Calculated properties

- IrNb2Si2 (space group C2/m), Bi incorporated on the Si sublattice (next to 1 Ir, 7 Nb and 1 Si), 1 out of 12: SCAN+rVV10 (remark: doubtful: it includes the strain energy of another functional's geometry) substitution energy E_sub 3.14 eV
- CaSr2NAs (space group Imma), C incorporated on the As sublattice, 1 out of 6: r2SCAN substitution energy E_sub 5.94 eV
- TiK2O3 (space group Cmcm), Hf incorporated on the Ti sublattice, 1 out of 6: HSE06 (remark: doubtful: two programs disagree under PBEsol) substitution energy E_sub -0.11 eV
- ordered HgS0.25Te0.75 (space group R3m), In incorporated on the Hg sublattice (site 4 of 4), 1 out of 16: WC (remark: doubtful: it includes the strain energy of another functional's geometry) substitution energy E_sub -0.21 eV
- ordered Ge0.75Si0.25 (space group R3m), Pb incorporated on the Ge sublattice (site 4 of 12), 1 out of 36: LDA (remark: doubtful: it includes the strain energy of another functional's geometry) substitution energy E_sub 1.08 eV
- FeCaSrBaO6 (space group F-43m), Sc incorporated on the Ca sublattice, 1 out of 4: MS-B86bl (remark: doubtful: it includes the strain energy of another functional's geometry) substitution energy E_sub -3.52 eV
- Ga2AuSe4 (space group P-42m), Si incorporated on the Ga sublattice, 1 out of 8: r2SCAN substitution energy E_sub 0.24 eV
- TiTa2B4 (space group Immm), Nb substituting for Ta, 1 in 10: r2SCAN+SOC (remark: doubtful: it includes the strain energy of another functional's geometry) substitution energy E_sub 0.07 eV
- Pd9Y2La (space group P4/mmm), Ni incorporated on the Pd sublattice (site 2 of 4), 1 out of 18: r2SCAN+rVV10 substitution energy E_sub 1.17 eV
- cubic Y2O3 (space group Ia-3), Pb incorporated on the Y sublattice (site 1 of 2), 1 out of 16: PBEsol substitution energy E_sub 7.32 eV
- La4Mg3Ge (space group P4/mmm), Cd incorporated on the Mg sublattice (14-fold site), 1 out of 12: HSE06 substitution energy E_sub -0.43 eV
- L10 NiFe (space group P4/mmm), Si substituting for Fe, 1 in 16: PBEsol substitution energy E_sub -1.40 eV
- SiO2 (space group P6322), Te incorporated on the Si sublattice, 1 out of 12: SevenNet-0 (machine-learned potential) substitution energy E_sub 6.89 eV
- D022 Al3Ta, Ag incorporated on the Ta sublattice, 1 out of 9: r2SCAN substitution energy E_sub 2.37 eV
- enargite-type Cu3PS4, Mn incorporated on the Cu sublattice (site 1 of 2), 1 out of 12: HSE06 (remark: doubtful: it includes the strain energy of another functional's geometry) substitution energy E_sub 0.28 eV
- ZrRh3Zn2 (space group P-3m1), V substituting for Zr, 1 in 6: LDA (remark: doubtful: it includes the strain energy of another functional's geometry) substitution energy E_sub 1.23 eV
- Ga2CuLiSe4 (space group I-42m), Zn incorporated on the Ga sublattice, 1 out of 10: r2SCAN+D4 (remark: doubtful: it includes the strain energy of another functional's geometry) substitution energy E_sub 0.49 eV
- MoP2 (space group Cmc21), Pd incorporated on the Mo sublattice, 1 out of 12: r2SCAN-L (remark: doubtful: it includes the strain energy of another functional's geometry) substitution energy E_sub 2.19 eV
- ZrOTe (space group P4/nmm), Se incorporated on the Te sublattice, 1 out of 8: r2SCAN (remark: doubtful: it includes the strain energy of another functional's geometry) substitution energy E_sub -0.76 eV
- BaUSi2O8 (space group Cmcm), Ga substituting for Si, 1 in 4: MACE-MPA-0 (machine-learned potential) substitution energy E_sub 4.65 eV
- YNi4Zn8 (space group C2/m), Co substituting for Ni, 1 in 8: r2SCAN substitution energy E_sub 0.76 eV
- WMo3Se5Te3 (space group P1), As substituting for Te (next to 2 Mo and 1 W), 1 in 6: LDA (remark: doubtful: it includes the strain energy of another functional's geometry) substitution energy E_sub 0.69 eV
- Ta4AuSiC2 (space group P-6m2), Cd substituting for Au, 1 in 4: r2SCAN substitution energy E_sub 0.55 eV
- SrGe2 (space group Pnma), Ca substituting for Sr (9-fold site), 1 in 8: HSE06 (remark: doubtful: it includes the strain energy of another functional's geometry) substitution energy E_sub 0.16 eV